Calculated properties

With r2SCAN+rVV10, we obtain for triclinic C12H38CuN16O12 (No. 2) a magnetisation of 0.018 T.
Calculations on NiCo3As3S5 (R3) with r²SCAN yield a magnetisation of 0.13 T and a spin polarisation at Fermi level of 100 %.
Calculations on monoclinic Cs4Nb3Si4O17 (No. 12) with r²SCAN yield a magnetisation of 0.027 T.
Calculations on orthorhombic Fe11Si (iron silicide) (No. 65) with r²SCAN yield a magnetisation of 2.35 T and a spin polarisation at Fermi level of -51 %.
Calculations on monoclinic Ba8RhIr2 intermetallic (No. 12) with r2SCAN+rVV10 yield a magnetisation of 0.017 T and a spin polarisation at Fermi level of -8 %.
With r²SCAN, we obtain for LaScTcO6 (C2) a magnetisation of 0.097 T.
With r²SCAN, we obtain for monoclinic Ba4GdPt3O12 (barium gadolinium platinum oxide) (No. 12) a magnetisation of 0.23 T and a spin polarisation at Fermi level of 79 %.
Calculations on tetragonal Fe2Co5Ni intermetallic (No. 139) with r²SCAN yield a magnetisation of 2.02 T and a spin polarisation at Fermi level of -53 %.